First-principles data

CSi9 in I-4m2, neutral Li interstitial, 50-atom cell by PBE → largest shift of a host atom 0.182 Å
TiSiC$_{2}$ in P3m1, trigonal, neutral O interstitial, 36-atom host supercell by PBE → largest shift of a host atom 0.547 Å
Hf2IrPtSi2 in Pmc21, neutral Si-on-Ir antisite, 24-atom cell by r2SCAN → largest shift of a host atom 0.177 Å
half-Heusler YNiBi, neutral B interstitial, 24-atom host supercell by PBEsol → largest shift of a host atom 0.100 Å